- monoclinic Sc$_{2}$ZrNiCu$_{2}$Ga$_{3}$ [Cm, No. 8]: HISS (remark: doubtful: it includes the strain energy of another functional's geometry) energy relative to the Amm2 order -2.128 meV/atom